According to MACE-MPA-0 (machine-learned potential), a substitutional tin impurity at the aluminum site (site 1 of 3) in CoAl6 (space group R-3m, no. 166) (substituted fraction x = 1/24) has a substitution energy of 1.1 eV.
According to r²SCAN, a substitutional bromine impurity at the tellurium site in Sc6NiTe2 (space group P31m, no. 157) (substituted fraction x = 1/6) (remark: doubtful: it includes the strain energy of another functional's geometry) has a substitution energy of 1.0 eV.
According to MACE-MPA-0+D3(BJ) (machine-learned potential), Ga substituting for Zn in ZnN2O6 (space group Pa-3) (1 in 4) has a substitution energy of -0.1 eV.
At the GGA-PBEsol level, a substitutional vanadium impurity at the zirconium site in HfZrTiN3 (space group P3m1, no. 156) (substituted fraction x = 1/4) shows a substitution energy of 1.8 eV.